Simulation summary

Calculations on the band of the symmetric Ru-C stretch of CH bonded to two C and Ru (one mode per cell) at the reacting site after the step O-H* + RuCp2 → O-Ru(C5H5)* + CpH on hydroxylated (-111)-oriented monoclinic HfO₂ surface with 2.3 × 10¹⁴ terminal and 2.3 × 10¹⁴ bridging OH per cm² (cell area 1.3 nm²) with rev-vdW-DF2 (remark: the product may have lower forms) yield an average length of the stretching bonds of 2.145 Å.

With optB88-vdW//rev-vdW-DF2, we obtain for the reaction Rh(C2H4)2(acac)* → Rh(C2H4)(acac)* + C2H4* on Rh(211) precovered with 7.9 NH per nm² (1.78 nm² cell, acac: acetylacetonate) (remark: the same calculation in rev-vdW-DF2 missed its lab check on clean surfaces' barriers; a lower path, on which other bonds change too, may exist; it binds differently on the clean surface) a transition-state energy relative to that on the clean surface, both referenced to the gas phase of 2.69 eV.

With r²SCAN, we obtain for a Zn atom (bonded to 4 O at 1.88 to 2.03 Å) in a-Ga-Zn-O (cation ratio Ga:Zn = 2:1) (undefected host, quenched structure no. 6) (remark: such values missed their lab check; a learned potential made the glass) a nuclear quadrupole coupling constant C_Q of ⁶⁷Zn of -23.1 MHz and an EFG asymmetry parameter η of 0.30.

With r2SCAN ΔSCF on r2SCAN+rVV10 geometries, we obtain for a C atom (in C2H6NSb; bonded to 3 H and N; one of 2 alike) of the adsorbed product of the step O-H* + O-Sb(NMe2)2* → (O)2Sb(NMe2)* + HNMe2 (earlier: Sb(NMe2)3 binds at O-H and loses NMe2 as HNMe2) on amorphous SiO2 with 4.1 OH per nm² (coverage 0.69 per nm²) (remark: its lab check passed, but had no case like this; one small patch, and a learned potential made the glass; the surface is metastable, as it has a lower form; the product may have lower forms; less sure, as electrons probably drifted into a level that the hole pulls down) a C 1s binding energy (referenced to the vacuum level of the adsorbate-free surface, calibrated to one measured line) of 291.12 eV.

Calculations on the N–C complex (N_O–C_O) in monoclinic ZrO₂ (space group P2₁/c) (charge +2, spin 1/2, on the O site with 3 Zr at a mean 2.09 Å and the O site with 3 Zr at a mean 2.09 Å, about C1 symmetry, nucleus: C with 1 N at 1.23 Å and 2 Zr at 2.29 to 2.41 Å, part of the defect and with the most spin) with PBEsol on HSE06 geometries yield a carbon-13 contact hyperfine coupling of 21.5 MHz, an anisotropic ¹³C HFC A_aniso (A∥ = A_iso + 2A_aniso) of 32.0 MHz and a site spin magnetisation (Voronoi-cell integration) of 0.345 electrons.

With DD-PBE0 on r2SCAN geometries, we obtain for an interstitial Sb atom in a-SiC:H with 42% H (charge state 0, averaged over cells) (remark: not checked against measurements; the glass is a bond-switching model; a lower path may be missing) an activation barrier for moving 10 Å from the ground-state site of 3.09 eV.

With HSE06, we obtain for the vacancy–C complex (V_O–C_O) in monoclinic Ga₂O₃ (3-fold Ga-coordinated O site (mean distance 1.91 Å) and 4-fold Ga-coordinated O site (mean distance 2.01 Å), total magnetic moment 0 μB for q = +2 and 1 μB for q = +1, metastable configuration for q = +2) (remark: one charge is never the lowest (negative U); such energies were too low in their lab check) an Eem for electron capture at q = +2 (vertical, if radiative) of 1.47 eV and an E_abs for electron photoemission to the conduction band from q = +1 (vertical) of 3.34 eV.

With LAK on r2SCAN geometries, we obtain for an O atom (bonded to 1 In and 3 Ga; 3.65 Å from the defect) at interstitial H (charge -1; as a hydroxyl; nearest metals Ga at 2.6 Å, In at 2.7 Å, Ga at 2.8 Å, Ga at 2.9 Å and Ga at 3.2 Å) in a-In-Ga-O (cation ratio In:Ga = 1:5) (remark: such values missed their lab check; a learned potential made the glass; metals trap two of the electrons, and in HSE06 such forms are almost never as stable as charge +1; includes a lasting rearrangement of the glass) a C_Q(¹⁷O) of 0.80 MHz.